DFT results

Compound & Space group & System & Method & Remark & Formation energy E$_{f}$ [eV] \\
\hline
Nb$_{10}$Sn$_{7}$ & No. 162 & neutral Nb$_\text{i}$, 34-atom cell, Sn-rich & DFT (PBEsol) & - & 0.48 \\
Nb$_{2}$Ir$_{9}$Rh & No. 123 & neutral V$_\text{Rh}$, 48-atom cell, from the pure elements & DFT (PBEsol) & - & 1.71 \\
TaNb$_{2}$P$_{3}$ & No. 8 & neutral P$_\text{i}$, 48-atom cell, from the pure elements & DFT-LDA & doubtful: it includes the strain energy of another functional's geometry & 2.44 \\
CaAl$_{2}$Si$_{2}$ & No. 194 & neutral V$_\text{Ca}$, 30-atom cell, from the pure elements & r2SCAN+rVV10 & - & 3.31 \\
Mo$_{6}$PtGa & No. 200 & neutral V$_\text{Ga}$, 32-atom cell, from the pure elements & DFT (PBEsol) & - & 3.79 \\
K$_{2}$TiWN$_{4}$ & No. 82 & neutral Ti$_\text{W}$, 40-atom cell, from the pure elements & TM & doubtful: it includes the strain energy of another functional's geometry & 1.70 \\
BaMg$_{6}$Zn$_{4}$ & No. 187 & neutral V$_\text{Mg}$ (11-fold site), 33-atom cell, from the pure elements & r2SCAN+SOC & doubtful: it includes the strain energy of another functional's geometry & 1.41 \\
AlPSe$_{3}$ & No. 12 & neutral V$_\text{Se}$ (next to 2 Al and 1 P), 30-atom cell, from the pure elements & PBEsol+D3 & doubtful: it includes the strain energy of another functional's geometry & 2.25 \\
In$_{4}$Ga$_{3}$Sb$_{7}$ & No. 8 & neutral V$_\text{Ga}$ (site 1 of 3), 42-atom cell, from the pure elements & DFT-LDA & doubtful: it includes the strain energy of another functional's geometry & 2.45 \\
LuPdAs & No. 157 & neutral Pd$_\text{Lu}$, 27-atom cell, from the pure elements & r2SCAN meta-GGA & - & 3.10 \\
NbW$_{2}$MoCo$_{8}$ & No. 156 & neutral Mo$_\text{W}$ (next to 12 Co, 1 Nb and 3 W), 36-atom cell, from the pure elements & r2SCAN meta-GGA & - & 0.05 \\
Be$_{12}$Mo & No. 139 & neutral V$_\text{Be}$ (10-fold site), 52-atom cell, Mo-rich & HSE06 hybrid DFT & doubtful: it includes the strain energy of another functional's geometry & 1.60 \\
HfSn$_{2}$S$_{6}$ & No. 164 & neutral V$_\text{Hf}$, 36-atom cell, from the pure elements & r2SCAN+D3(BJ) & - & 10.22 \\
SrIr4Zn8 & C2/m & neutral N interstitial, 26-atom cell, from the pure elements & MS-PBEl & doubtful: it includes the strain energy of another functional's geometry & 2.03 \\
ZrTi$_{2}$VN$_{4}$ & No. 22 & neutral H$_\text{i}$, 32-atom cell, from the pure elements & SevenNet-0 (machine-learned potential) & - & 1.61 \\
CdSn$_{3}$Se$_{4}$ & No. 166 & neutral V$_\text{Se}$ (next to 3 Cd and 3 Sn), 32-atom cell, from the pure elements & HSE06 hybrid DFT & doubtful: it includes the strain energy of another functional's geometry & 2.30 \\
Hf$_{3}$Rh$_{2}$NiGa$_{3}$ & No. 157 & neutral V$_\text{Rh}$, 27-atom cell, from the pure elements & PET-MAD-S 1.6 (machine-learned potential) & - & 2.53 \\
HfTi$_{2}$SiO$_{8}$ & No. 44 & neutral Si$_\text{Ti}$ (site 1 of 2), 48-atom cell, from the pure elements & DFT (PBEsol) & doubtful: the cell's symmetry or starting geometry may have kept it from a lower structure & 1.64 \\
La3RhIn3Sn2 & P31m & neutral He interstitial, 27-atom cell, from the pure elements & DFT (PBEsol) & - & 1.45 \\
Y$_{8}$InSn$_{5}$ & No. 82 & neutral Y$_\text{i}$, 28-atom cell, from the pure elements & HSE06 hybrid DFT & doubtful: it includes the strain energy of another functional's geometry & 2.68 \\
Ti6PtNiSi8 & Pm & neutral Ti vacancy (site 6 of 6), 32-atom cell, from the pure elements & OFR2 & doubtful: it includes the strain energy of another functional's geometry & 1.89 \\
Hf$_{5}$TaRu$_{6}$ & No. 71 & neutral Ta$_\text{Hf}$ (site 1 of 3), 24-atom cell, from the pure elements & SCAN+rVV10 & doubtful: it includes the strain energy of another functional's geometry & 1.37 \\
MgIn9Ga2 & P4/mmm & neutral Ar interstitial, 24-atom cell, from the pure elements & SG4 & doubtful: it includes the strain energy of another functional's geometry & 1.79 \\
Zr5Ru6Al & Immm & neutral Zr vacancy (site 1 of 3), 24-atom cell, from the pure elements & rev-vdW-DF2 & doubtful: it includes the strain energy of another functional's geometry & 4.78 \\
V$_{2}$WMoS$_{8}$ & No. 187 & neutral Li$_\text{i}$, 36-atom cell, from the pure elements & SevenNet-0 (machine-learned potential) & doubtful: it includes the strain energy of another functional's geometry & -1.74 \\
NiZnAs & No. 129 & neutral Ni$_\text{i}$, 24-atom cell, from the pure elements & DFT-LDA & doubtful: it includes the strain energy of another functional's geometry & 0.16 \\
Zr$_{5}$Pb$_{3}$ & No. 193 & neutral H$_\text{i}$, 32-atom cell, Pb-rich & r2SCAN+SOC & doubtful: it includes the strain energy of another functional's geometry & -0.30 \\
elpasolite-type K$_{2}$LiFeF$_{6}$ & - & neutral V$_\text{Li}$, 40-atom cell, from the pure elements & r2SCAN+rVV10 & - & 5.90 \\
In3SbSe2 & I4/mmm & neutral Sb-on-In antisite (next to 1 Sb and 5 Se), 30-atom cell, from the pure elements & HSE06 hybrid DFT & doubtful: it includes the strain energy of another functional's geometry & 1.08 \\
TiCrAlC & No. 187 & neutral V$_\text{C}$, 32-atom cell, from the pure elements & HSE06 hybrid DFT & doubtful: it includes the strain energy of another functional's geometry & -2.96 \\
Ta$_{5}$Ga$_{2}$Si & No. 69 & neutral V$_\text{Si}$, 32-atom cell, from the pure elements & r2SCAN meta-GGA & - & 5.39 \\
Ga$_{7}$N$_{2}$P$_{3}$As$_{2}$ & No. 1 & neutral V$_\text{Ga}$ (site 6 of 7), 28-atom cell, from the pure elements & MS-PBEl & doubtful: it includes the strain energy of another functional's geometry & 3.85 \\